Simulation summary

Crystal, Case, Method, Remark, Result
low-cristobalite SiO2(101) (single-silanol coverage: 4.9 nm⁻²), "band of the O-H stretch of weakly hydrogen-bonded OH bonded to Si (the higher in wavenumber of 2 such; one mode per cell) at the reacting site before the step Hf-O-H* + ZrCl4 → Hf-O-ZrCl3* + HCl (earlier: HfCl4 binds at O-H and loses Cl as HCl, then H2O replaces the grafted group's Cl with OH, releasing HCl (three times)), 1.6 nm² cell", r2SCAN+rVV10, not checked against measurements, I_IR per cell (E ⊥ surface) 15 km/mol
otherwise H-covered Si(001)-2×1, "band of the bend of SiH bonded to Ge and two Si (2 modes per cell) at the reacting site after the step SiH4(g) → SiH3* + H* (at the two atoms of one dimer (bare Si and bare Ge)), 2.4 nm² cell", DFT (PBEsol), "not checked against measurements; the product may have lower forms; rough, from few k-points", "infrared intensity per cell, sum of the two in-plane polarizations 610 km/mol"
β-phase Si3N4 (0001) surface with areal densities of 6.0 OH/nm² and 6.0 NH/nm², "band of the antisymmetric Si-N stretch of NH bonded to two Si (one mode per cell), 1.5 nm² cell", rev-vdW-DF2, "not checked against measurements; less sure, as it couples to atoms that were held", I_IR per cell (E ⊥ surface) 63 km/mol